{"compound": "orthorhombic TiRh6Au2 intermetallic", "space_group": "#71", "method": "SOGGA", "heat of formation [eV/atom]": -0.2}